{"formula": "Co₂PtNi", "sg": "I4/mmm, #139", "case": "-1% biaxial strain in the (100) plane", "xc": "PET-OMat-S (machine-learned potential)", "atomic volume [Å^3/atom]": 12}
{"formula": "SrMgIn2Zn2", "sg": "P-3m1", "case": "on the lattice of SrMgAg2Zn2", "xc": "PBEsol", "c-axis resistivity–mean free path product [10⁻¹⁶ Ω m²]": 18.12}
{"formula": "HgZn3SeTe3", "sg": "Pmm2", "case": "+1.12% shear strain between [100] and [010]", "xc": "PBEsol", "wavenumber of the lowest-lying optical phonon at the Brillouin zone centre (negative if imaginary) [cm-1]": 26.88}
{"formula": "BaAs", "sg": "P6̄m2, #187", "xc": "PET-OMAD-S (machine-learned potential)", "formation energy per atom [eV atom⁻¹]": -1.0}
{"formula": "RhAuCu₄", "sg": "F4̄3m, #216", "xc": "PBEsol", "formation energy per atom [eV atom⁻¹]": 0.1}
{"formula": "BaMgO₂", "sg": "P4/nmm, #129", "xc": "PBEsol", "wavenumber of the lowest-lying optical phonon at the Brillouin zone centre (negative if imaginary) [cm-1]": 80.15, "average ε∞": 4.026, "polarization-averaged long-wavelength refractive index": 2.006, "signed birefringence (nε − nω)": 0.069}
{"formula": "Al4GeAs2Se", "sg": "I-42m", "xc": "HSE06", "Γ-point frequency of the computational cell's topmost phonon branch [cm-1]": 389.1}
{"formula": "Pb₃SnSeTe₃", "sg": "P4/mmm, #123", "case": "+3% biaxial strain in the (001) plane, other dimensions held", "xc": "GFN1-xTB (tight binding)", "remark": "without LO-TO splitting", "maximum zone-center phonon frequency (no LO-TO splitting) [cm-1]": 181}